DFT results

We ran TM on YCr2AlO6 (R3) (R3 order with 100% unlike pairs) and found that its net magnetic moment μ is 0.6 μB per atom.